An O atom (in a molecule with no bond to the surface; bonded to C and Si; one of 4 alike) of intact adsorbed Si(OEt)4 on amorphous SiO$_{2}$ with 4.1 OH groups/nm² (adsorbate coverage of 0.69 per nm²) was studied in r2SCAN ΔSCF on r2SCAN+rVV10 geometries (remark: its lab check passed, but had no case like this; one small patch, and a learned potential made the glass; the surface is metastable, as it has a lower form), where its binding energy E$_{b}$ of the oxygen 1s level with respect to the vacuum level of the surface without adsorbates (calibrated to one measured line) equals 537.92 eV, its E$_{B}$(O 1s) − E$_{B}$(substrate O 1s) equals -0.28 eV, its ΔBE_initial(O 1s) vs. substrate peak equals -0.35 eV and its O 1s XPS shift due to final-state effects, measured from the substrate's own peak equals 0.07 eV.
Within rev-vdW-DF2, one silver atom adsorbed on a graphene sheet (remark: the same calculation in r2SCAN+rVV10 missed its lab check on barriers) is found to have a ΔE$_{hop}$, easy direction of 0.000 eV.
gaseous HfCl2(OtBu) (name: (tert-butoxo)dichlorohafnium) was studied in ωB97X-D3(BJ), where its zero-point energy equals 3.490 eV.
an isolated system of one neutral potassium atom and one neutral molybdenum atom (energetically most favorable electronic state identified) was studied in scalar-relativistic r2SCAN, where its energy gap between the two lowest electronic configurations found at 1 Å equals 0.46 eV, its energy gap between the two lowest electronic configurations found at 1.1 Å equals 0.02 eV, its energy gap between the two lowest electronic configurations found at 1.2 Å equals 0.50 eV, its energy gap between the two lowest electronic configurations found at 1.3 Å equals 0.53 eV, its energy gap between the two lowest electronic configurations found at 1.4 Å equals 0.21 eV and its energy gap between the two lowest electronic configurations found at 1.5 Å equals 0.06 eV.
The reaction Zr-O + H2O → Zr-OH + H-O of one molecule with one Zr-O bond in ZrO$_{2}$ (amorphous) (attack on Zr bonded to 6 O, cleaving one typical 2.05 Å bond to O that links 3 Zr, at 99° and 125° to that bond) was studied in PBE0-D3(BJ) on r2SCAN+rVV10 geometries (remark: barely checked against measurements; a learned potential made the glass; other bonds change too; probably about 0.2 eV too low, to judge by coupled cluster on molecules; the search is unsure in glasses with a metal; includes the molecule's move from another atom, where it may react more easily; the attacked bond doesn't fully break), where its activation energy relative to the molecule's lowest-energy state next to the bond equals 0.87 eV.
the aqueous cleavage of the Ge-Si bond of GeH3-SiH3 (a cluster model of SiGe) by HF (3 further explicit waters, etchant at 1 mol/L, direct path with no adduct) was studied in ωB97M-V/SMD//B3LYP-D4 (remark: this method missed its lab check; ωB97M-V's barriers for Ge and SiGe are far above those from measured etch rates), where its contribution of the gas-phase electronic energy to Δ‡G at T = 25 °C equals 208.2 kJ/mol, its continuum solvation term of the activation Gibbs energy ΔG‡ at 25 °C equals -70.2 kJ/mol, its zero-point vibrational energy (ZPVE) contribution to the Gibbs energy of activation at 25 °C equals -6.8 kJ/mol, its thermal enthalpy correction to ΔG‡ (excluding ZPE) at 25 °C equals 5.0 kJ/mol and its −TΔS contribution to ΔG‡ at 25 °C equals 33.5 kJ/mol.
Within LAK on r2SCAN geometries, an O atom (bonded to 1 In and 2 Ga at 1.86 to 2.05 Å) in amorphous oxide of In and Ga in the atomic ratio 2:1 (melt-quench model no. 2, without defects) (remark: such values missed their lab check; a learned potential made the glass) is found to have a ¹⁷O quadrupolar coupling constant C_Q of 5.19 MHz.
Within harmonic transition-state theory on rev-vdW-DF2, the reaction Hdmap* → dmap* + H* on Ni/Si-terminated NiSi(010) (axes b < a < c) (Hdmap: 1-dimethylamino-2-propanol, dmap: 1-dimethylamino-2-propoxide) (remark: this method missed its lab check on barriers) is found to have a log10 of the forward rate constant in s⁻¹ at 200 °C of 13.0, a log10 of the forward rate constant in s⁻¹ at 300 °C of 13.1, a log10 of the forward rate constant in s⁻¹ at 400 °C of 13.1, a 300 °C reverse rate constant per site at unit coverages, log10(k/s⁻¹) of 1.7 and a log10 of the reaction probability per incident gas molecule at 300 °C of 0.0.
Within HISS, an interstitial Zr atom in diamond cubic Si (overall spin moment 2 μB when the defect charge is +2, 3 μB when it is +1) (remark: the spin is unsure; such values missed their lab check) is found to have a Franck–Condon relaxation energy in charge state +2 after a vertical transition from charge state +1 of 0.08 eV, a Huang–Rhys factor in charge state +2, starting from the geometry of charge state +1 of 3.0, an effective phonon frequency ħΩ for charge state +2 in the +2/+1 configuration coordinate diagram of 28 meV, a Franck–Condon relaxation energy in charge state +1 after a vertical transition from charge state +2 of 0.08 eV, a Huang–Rhys factor in charge state +1, starting from the geometry of charge state +2 of 2.8 and an effective phonon frequency ħΩ for charge state +1 in the +2/+1 configuration coordinate diagram of 29 meV.
Within LAK on r2SCAN geometries, a Zn atom (bonded to 5 O at 1.92 to 2.44 Å) in amorphous In-Ga-Zn oxide (In:Ga:Zn = 1:1:2) (defect-free, quenched sample 2) (remark: such values missed their lab check; a learned potential made the glass) is found to have a nuclear quadrupole coupling constant C_Q of ⁶⁷Zn of 21.7 MHz.
Within r2SCAN+rVV10, wurtzite Al0.75Sc0.25N with B on 2.08% of the cation sites (stress-free, one quasi-random Al35Sc12BN48 cell) is found to have a mean Born effective charge of N, ⊥ c of -2.70 e and an average cc component of the Born effective charge tensor of N of -2.86 e.
tetragonal (P42/nmc) ZrO$_{2}$ co-doped with 6.25 at.% Y and 6.25 at.% Ta (cation basis) (in-plane lattice fixed to the polar phase's (001) plane at 0% biaxial strain, most stable orientation of this phase, one Zr$_{28}$Y$_{2}$Ta$_{2}$O$_{64}$ special quasirandom structure) was studied in r2SCAN meta-GGA (remark: not checked against measurements), where its short lattice constant of the pseudocubic cell equals 5.080 angstrom, its intermediate pseudo-cubic cell parameter equals 5.108 angstrom and its long-axis lattice parameter of the pseudocubic cell equals 5.290 angstrom.
Within r2SCAN meta-GGA, a Sb-for-Al substitution in sapphire (Al$_{2}$O$_{3}$) (q = 0) (remark: such values missed their lab check, which had only other elements) is found to have an initial-state contribution to the Al 2p XPS binding-energy shift from the pristine crystal, averaged over 4 atoms 2.9 Å from the defect centre of 0.05 eV.
B2 TlY (relaxed using the r2SCAN functional) was studied in LAK + Boltzmann transport with a constant mean free path (remark: the same calculation in r2SCAN missed its lab check), where its Hall carrier density at 295 K from the absolute value of the average Hall coefficient equals 3.28 ×10²² cm⁻³ and its Hall mobility at 295 K normalized to a 1 nm mean free path equals 0.941 cm²/(V s).
the dissociation of Al(CH$_{3}$CH(CH$_{2}$)CH$_{3}$)2(Me-amd)* into Al(CH$_{3}$CH(CH$_{2}$)CH$_{3}$)(Me-amd)* and CH$_{3}$CH(CH$_{2}$)CH$_{3}$* on Al/Ni-terminated NiAl(110) (Me-amd: N,N'-dimethylacetamidinate) was studied in harmonic transition-state theory on optB88-vdW//rev-vdW-DF2 (remark: the same calculation in rev-vdW-DF2 missed its lab check on barriers), where its log10 of the forward rate constant in s⁻¹ at 200 °C equals 10.4, its log10 of the forward rate constant in s⁻¹ at 300 °C equals 10.9, its log10 of the forward rate constant in s⁻¹ at 400 °C equals 11.3, its 300 °C reverse rate constant per site at unit coverages, log10(k/s⁻¹) equals 7.9 and its log10 of the reaction probability per incident gas molecule at 300 °C equals 0.0.
polar orthorhombic (Pca21) ZrO2 with Ge on 6.25% of the cation sites ((001) film at +1% biaxial strain, one quasi-random Zr30Ge2O64 cell, uniform polarization reversal with the polar and spacer layers swapping roles) was studied in DFT-LDA (remark: not checked against measurements), where its ferroelectric switching energy barrier equals 15.2 meV per formula unit, its energy of the switched state relative to the initial state, with the dopant sites unchanged equals 0.0 meV per formula unit and its ferroelectric polarization P$_{s}$ along c, half of the total reversal 2P_s equals 43.8 μC cm⁻².
Within rev-vdW-DF2, cyclo[C(CH$_{2}$CH$_{3}$)CHCH(O)CHCH]* → EtCp* + O* on Ru(10$\bar{1}$1) (remark: this method missed its lab check) is found to have a transition-state energy relative to the adsorbed reactant of 0.54 eV.
Ti(CH₃)I₃* dissociation to TiI₃* + CH₃* on Al₃Ti(110)-Al was studied in harmonic transition-state theory on optB88-vdW//rev-vdW-DF2 (remark: the same calculation in rev-vdW-DF2 missed its lab check on barriers), where its log10 of the forward rate constant in s⁻¹ at 200 °C equals 9.8, its log10 of the forward rate constant in s⁻¹ at 300 °C equals 10.5, its log10 of the forward rate constant in s⁻¹ at 400 °C equals 11.0 and its 300 °C reverse rate constant per site at unit coverages, log10(k/s⁻¹) equals 9.2.
AlMe2Cl adsorbed on bare monoclinic HfO2(001) (adsorbed without dissociation, 0.95/nm²) was studied in r2SCAN+rVV10 (remark: the surface is metastable, as it has a lower form; a bond of the surface opens), where its surface deformation energy equals 0.89 eV, its adsorbate contribution to the deformation energy equals 1.24 eV, its E$_{int}$ between the deformed adsorbate and surface equals -5.49 eV and its nonlocal correlation contribution to the adsorption energy (dispersion) equals -0.39 eV.
an isolated pair of neutral H and Rb atoms (lowest electronic state found, classical scattering by the repulsive part of the potential, by centre-of-mass energy) was studied in scalar-relativistic r2SCAN (remark: not checked against measurements), where its σ$_{MT}$(E = 100 eV) equals 1.08 Å², its σ$_{MT}$(E = 300 eV) equals 0.458 Å², its σ$_{MT}$(E = 1000 eV) equals 0.151 Å² and its σ$_{MT}$(E = 3000 eV) equals 0.0479 Å².
Within RPBE, 2-atom Ru cluster on clean W$_{2}$N(001) in the tetragonal β-Mo$_{2}$N structure type (most stable configuration found, no reaction with the surface) (remark: the same calculation in r2SCAN+rVV10 missed its lab check; rests on an intact structure that is metastable against reacting with the surface; the surface is metastable, as it has a lower form) is found to have an E$_{b}$/n relative to isolated adatoms (positive = attractive) of -0.31 eV, an adatom detachment energy (one atom, final state an isolated adatom) of -0.62 eV, an E/atom above the bulk metal of 1.17 eV and an E$_{bind}$ per atom, free-atom reference (positive = stable) of 4.80 eV.
the gas-phase dissociative ionization e⁻ + InMe(SiMe3) → In(SiMe3)⁺ + CH3 + 2 e⁻ was studied in CCSD(T)//ωB97X-D3(BJ) (remark: not checked against measurements), where its thermodynamic threshold energy at 0 K equals 7.76 eV.
Within r2SCAN with semicore states, a Zn atom (bonded to 4 O at 1.95 to 2.04 Å) in a-InGaZnO$_{4}$ (melt-quench model no. 6, without defects) (remark: such values missed their lab check; a learned potential made the glass; the sign means little, as η is near 1) is found to have a nuclear quadrupole coupling constant C_Q of ⁶⁷Zn of -20.6 MHz.
Within r2SCAN+rVV10, the reaction Et2S → C2H5S* + C2H5* (Et2S = diethyl sulfide) on bare molybdenum(110) (lateral cell area: 1.12 nm²) is found to have a d$_{TS}$(C–S) of the bond cleaved in the reaction of 2.28 angstrom and a lower bound on the imaginary frequency along the reaction coordinate at the transition state of 312 cm⁻¹.
A B-for-C substitution in 4H-SiC (4H, q = +1, S = 1, C(k) site, approx. Cs point group) was studied in r2SCAN on HSE06 geometries (remark: the ground state is unsure), where its integrated spin density summed over all B sites equals 0.50 electrons, its integrated spin density summed over all C sites equals 1.22 electrons and its integrated spin density summed over all Si sites equals 0.29 electrons.
the gas-phase reaction InCl2(NHMe) → InHCl2 + HN=CH2 was studied in PBE0-D3(BJ), where its size of the imaginary frequency along the reaction coordinate at the transition state equals 838 cm⁻¹, its d$_{TS}$(C-H), breaking bond equals 1.647 angstrom, its d$_{TS}$(In-N), breaking bond equals 2.198 angstrom and its In···H separation in the TS structure for the nascent bond equals 1.890 angstrom.
Within RPBE-D3//r2SCAN+rVV10, SO$_{2}$ on freestanding 1L-MoS$_{2}$ (adsorbed without dissociation, 0.72/nm²) (remark: not checked against measurements) is found to have an E$_{slab}$+ads − E$_{slab}$ − E$_{ads}$,free of -0.23 eV.
[In(C$_{3}$H$_{5}$NO$_{2}$S)(H$_{2}$O)$_{4}$]⁺ dissolved in water (distorted octahedral, singlet, ligand bound by 1 amine N and 1 thiol S; ligand, in any protonation state: L-cysteinate) was studied in ωB97M-V/SMD//B3LYP-D4 with no outer waters, where its ligand amine N–In Wiberg bond order equals 0.35, its Wiberg bond order from In to the ligand's thiol S equals 0.82, its WBI_min(In–OH2) equals 0.27 and its maximum indium–water bond order (Wiberg) equals 0.29.
the ZnF + F⁻ channel of DEA to gaseous ZnF$_{2}$ was studied in ωB97M-V//ωB97X-D3(BJ) (remark: not checked against measurements), where its thermodynamic threshold energy at 0 K equals 1.78 eV.
Within r2SCAN-D4/SMD//B3LYP-D4, the aqueous cleavage of the Zr-N bond of Zr(OH)3-NHZr(OH)3 (a cluster model of the oxidised surface of a nitride of Zr) by HF2⁻ (3 further explicit waters, etchant at 1 mol/L, a path on which the metal first binds the new group) (remark: this method missed its lab check; includes the metal's uptake of water; the metal may hold too few waters; forms with a further bridge, which can be much lower, were left out) is found to have a ΔG(separated reactants → reactant complex) at 25 °C of -106.6 kJ/mol, a Gibbs free energy of the first transition state (Zr-F bond formation) relative to the separated reactants at 25 °C of -94.4 kJ/mol, a free energy of intermediate 1 (bond not yet cleaved, new ligand other than water bound to the metal) at 25 °C with respect to the separated reactants of -157.4 kJ/mol, a Gibbs free energy of TS2 (Zr–F bond formation) relative to the separated reactants at 25 °C of -136.8 kJ/mol, a second-intermediate free energy referenced to the free reactants (bond not yet broken, entering group other than water bonded to the metal, 25 °C) of -204.9 kJ/mol and a G(product complex) − G(separated reactants) at 25 °C of -210.6 kJ/mol.
A C atom (bonded to 3 H and Al) of intact adsorbed AlMe3 on pristine TiN (100) facet (adsorbate coverage of 0.86 per nm²) was studied in r2SCAN ΔSCF on r2SCAN+rVV10 geometries (remark: not checked against measurements; the hole is probably overscreened in this small cell), where its ΔE$_{B}$(C 1s) relative to C bound to 3 H and Al in gaseous Me3Al, after adding the work function Φ of the adsorbate-free surface equals -2.36 eV and its final-state (screening) part of the C 1s shift (relative to C bonded to 3 H and Al in gaseous AlMe3, after adding the adsorbate-free surface's work function) equals -2.03 eV.
Within r2SCAN on HSE06 geometries, Ni on Ga's site in wurtzite GaN [P63mc] (charge 0, spin 3/2, about C3v symmetry, nucleus: Ni with 4 N at 1.94 to 1.95 Å, part of the defect and with the most spin) (remark: not checked against measurements) is found to have an eQV_zz/h for ⁶¹Ni of -0.29 MHz.